First-principles data

* Ge at the Cu(111)/TiN(111) coincidence interface with Ti-terminated TiN, most stable site, one solute atom per 0.66 nm², matched at 4:3 surface cells, rotated by 30°, TiN strained by -2.4% and -2.4%: DFT-r2SCAN (remark: an idealized interface, with no sites tried inside the TiN) nearest Cu neighbor distance of the Ge solute 2.41 angstrom, nearest Ti neighbor distance of the Ge solute 2.74 angstrom, Bader charge of the Ge solute -0.55 e, Hirshfeld-partitioned magnetic moment of solute Ge 0.00 μ_B, Ge solute Voronoi volume 12.5 Å³